First-principles data

GGA-PBEsol predicts that Lu substituting for Gd in GdCd2 (P6/mmm) (25% Lu) has a near-Fermi-level density of states (DOS, window half-width ≈ 0.4 eV) of 1.135 states/eV per atom, a near-E_F spin polarization of -37.12 %, a net spin magnetization integrated over the cell of 22.38 Bohr magnetons and a highest spin magnetic moment among all atomic sites of 7.228 Bohr magnetons.
MACE-MPA-0 (machine-learned potential) predicts that a neutral Sc vacancy in MgScGa (P31m) (27-atom cell, from the pure elements) has a ΔE_f of 2.37 eV.
r2SCAN meta-GGA predicts that a (010)-oriented surface of PdZn5 (Cmmm) (d_slab = 11.5 Å) has a surface formation energy of 1.22 J m⁻².
GGA-PBEsol predicts that an arsenic dopant on a tellurium site (site 4 of 5) in Ge6STe5 (P1) (1 in every 10 substituted) has a substitutional energy of 0.50 eV.
r2SCAN meta-GGA gives a (11-20)-oriented surface of BaMgAsH (P3m1) (d_slab = 6.8 Å) an EA of 2.21 eV.
BEEF-vdW gives an arsenic dopant on a silicon site (site 1 of 5) in Ge8Si5C3 (Cm) (1 in every 15 substituted) (remark: doubtful: it includes the strain energy of another functional's geometry) a substitutional energy of 0.68 eV.
WC gives a (11-20)-oriented surface of Co3Ag (P-6m2) (d_slab = 5.2 Å) a near-Fermi-level density of states (DOS, window half-width ≈ 0.2 eV) of 1.012 states/eV per atom and a highest spin magnetic moment among all atomic sites of 1.848 Bohr magnetons.
HSEsol predicts that a neutral silicon antisite on the gold site in Pd2AuSi4 (R-3m) (supercell of 28 atoms) has a near-Fermi-level density of states (DOS, window half-width ≈ 0.4 eV) of 0.251 states/eV per atom.
HSE06 hybrid DFT gives a sheet of Ta2Te3 (remark: doubtful) a near-Fermi-level density of states (DOS, window half-width ≈ 0.4 eV) of 0.224 states/eV per atom.
PBEsol+SOC predicts that the (100) surface of Au2Zn2In (P4/mbm) (3.9 Å film) has a near-Fermi-level density of states (DOS, window half-width ≈ 0.2 eV) of 0.384 states/eV per atom.
BEEF-vdW predicts that a neutral scandium vacancy in YScCu (P31m) (supercell of 27 atoms) has a near-Fermi-level density of states (DOS, window half-width ≈ 0.4 eV) of 1.008 states/eV per atom.
HSE06 hybrid DFT predicts that a neutral tellurium vacancy (next to 2 Pb and 4 Sn) in PbSnSTe (P-1) (supercell of 32 atoms) has a calculated largest gap near E_F of 0.889 eV and a calculated energy separation between the highest filled and lowest empty states of 0.000 eV.